First-principles data

Ti₄Sb₂Se₃S₈ [P3]; r²SCAN+rVV10; shear modulus G 13 GPa; Young modulus 34 GPa
S₆O₁₇ [P1]; r2SCAN meta-GGA; ρ 2.33 g/cm³; energy relative to competing phases 27 meV/atom; cohesive energy 3.95 eV atom⁻¹
Mg₂CdZn₂S₅ [C2]; HSE06 hybrid DFT; calculated band gap 3.48 eV
Mg₂GaSbN₄ [Pc], Zn dopant on a Ga site; r²SCAN+rVV10, against HSE06's band edges; Zn acceptor level above the valence band maximum 0.89 eV; distance of the deepest charge transition level from the closer band edge 0.89 eV
Ir6In2PbB3 [P-62m]; r2SCAN meta-GGA; ρ 14.67 g/cm³; cohesive energy 5.93 eV atom⁻¹; density of states at the Fermi energy 0.23 per eV per atom
SrHf(BO₃)₂ [P3̄1c]; r²SCAN+rVV10; shear modulus G 48 GPa; Young modulus 126 GPa
Sr₃LaZnRuO₈ [Amm2]; r2SCAN meta-GGA (remark: the magnetic order is undecided); site magnetic moment (max.) 1.52 μ_B; spontaneous magnetization 0.00 T; energetic preference for ferromagnetism over the lowest-lying alternative ordering -7 meV per magnetic atom
ordered Hf₀.₅Zr₀.₅O₂ [Pc], (120) surface; r2SCAN meta-GGA; E_surf 1.56 J m⁻²
Pd₂PtSb₃ [P6₃22]; r2SCAN meta-GGA; net magnetization 0.00 μ_B/atom
beta-diniobium nitride, gallium dissolved at low concentration; r2SCAN meta-GGA; enthalpy of solution of Ga substituting for Nb 1.82 eV; Nb-site substitutional solution enthalpy of Ga at solute saturation 2.27 eV; volume change per Ga atom substituting for Nb -0.2 Å3; Ga–vacancy binding energy for Ga on the Nb site 1.07 eV
ZrGaAlGe [I4̄m2], (110) surface; r2SCAN meta-GGA; E_surf 1.06 J m⁻²
Ta₂₂TlGa₅SnC₁₆ [P3m1]; r2SCAN meta-GGA (remark: with most of the surface rearranged); flatness of the equilibrium crystal shape 1.9; fraction of the Wulff shape covered by the predominant {hkl} family 51 %; surface energy weighted by Wulff facet area fractions 1.58 J m⁻²; energy of formation of a 5 nm nanocrystal -0.403 eV atom⁻¹; Wadell sphericity of the Wulff polyhedron 0.79